Calculations on tetragonal Sc2Ni4Pd2B (space group No. 123) with DFT-r2SCAN yield an electrons per atom (filled shells, Sc 3d) of 1.8, a band centre from the Fermi level (filled shells, Sc 3d) of -3.08 eV, an electrons per atom (filled shells, Ni 3d) of 8.9, a band centre from the Fermi level (filled shells, Ni 3d) of -2.37 eV, an electrons per atom (filled shells, Pd 4d) of 9.3 and a band centre from the Fermi level (filled shells, Pd 4d) of -3.78 eV.
Calculations on triclinic C10H5ClO3 (space group No. 2) with r²SCAN+rVV10 yield an electrons per atom (filled shells, Cl 3p) of 5.0 and a band centre from the valence band top (filled shells, Cl 3p) of -3.34 eV.
With r²SCAN+U, we obtain for CoMo2Sb2O10 (space group C2/c) an electrons per atom (filled shells, Sb 5p) of 1.5, a band centre from the valence band top (filled shells, Sb 5p) of -3.26 eV, an electrons per atom (filled shells, O 2p) of 4.9 and a band centre from the valence band top (filled shells, O 2p) of -3.08 eV.
With DFT-r2SCAN, we obtain for trigonal Eu2H3Cl (space group No. 164) an electrons per atom (filled shells, Cl 3p) of 5.3 and a band centre from the valence band top (filled shells, Cl 3p) of -7.17 eV.
With r²SCAN+rVV10, we obtain for monoclinic Cs2Rb3SrBr6 (space group No. 12) an electrons per atom (filled shells, Cs 5p) of 6.0, a band centre from the Fermi level (filled shells, Cs 5p) of -11.65 eV, an electrons per atom (filled shells, Rb 4p) of 6.0, a band centre from the Fermi level (filled shells, Rb 4p) of -14.32 eV, an electrons per atom (filled shells, Br 4p) of 5.8 and a band centre from the Fermi level (filled shells, Br 4p) of -5.99 eV.
With r²SCAN+rVV10, we obtain for monoclinic La12Co5Ir (space group No. 12) an electrons per atom (filled shells, Ir 5d) of 7.9 and a band centre from the Fermi level (filled shells, Ir 5d) of -3.00 eV.
Calculations on ScPdZnGa (space group F-43m) with DFT-r2SCAN yield an electrons per atom (filled shells, Sc 3d) of 2.1, a band centre from the Fermi level (filled shells, Sc 3d) of -2.19 eV, an electrons per atom (filled shells, Pd 4d) of 9.3, a band centre from the Fermi level (filled shells, Pd 4d) of -3.48 eV, an electrons per atom (filled shells, Zn 3d) of 9.9 and a band centre from the Fermi level (filled shells, Zn 3d) of -7.79 eV.
With DFT-r2SCAN, we obtain for cubic YNi4Sn12 (space group No. 204) an electrons per atom (filled shells, Sn 5p) of 2.6 and a band centre from the Fermi level (filled shells, Sn 5p) of -3.10 eV.
With r²SCAN+U+rVV10, we obtain for triclinic CsBaCo2Br8 (space group No. 2) an electrons per atom (filled shells, Cs 5p) of 6.0, a band centre from the valence band top (filled shells, Cs 5p) of -6.75 eV, an electrons per atom (filled shells, Ba 5p) of 6.0, a band centre from the valence band top (filled shells, Ba 5p) of -11.44 eV, an electrons per atom (filled shells, Co 3d) of 7.3 and a band centre from the valence band top (filled shells, Co 3d) of -3.21 eV.
Calculations on monoclinic Ag2Zn3Al (space group No. 12) with DFT-r2SCAN yield an electrons per atom (filled shells, Ag 4d) of 9.8, a band centre from the Fermi level (filled shells, Ag 4d) of -5.33 eV, an electrons per atom (filled shells, Zn 3d) of 10, a band centre from the Fermi level (filled shells, Zn 3d) of -7.73 eV, an electrons per atom (filled shells, Al 3p) of 2.7 and a band centre from the Fermi level (filled shells, Al 3p) of -4.10 eV.
Calculations on tetragonal LaAg8Al4 (space group No. 139) with DFT-r2SCAN yield an electrons per atom (filled shells, La 5d) of 2.4, a band centre from the Fermi level (filled shells, La 5d) of -2.31 eV, an electrons per atom (filled shells, La 4f) of 0.1, a band centre from the Fermi level (filled shells, La 4f) of -2.44 eV, an electrons per atom (filled shells, Ag 4d) of 9.8 and a band centre from the Fermi level (filled shells, Ag 4d) of -5.27 eV.
With r²SCAN+rVV10, we obtain for monoclinic C5H7N3O3 (space group No. 14) an electrons per atom (filled shells, N 2p) of 2.9 and a band centre from the valence band top (filled shells, N 2p) of -5.65 eV.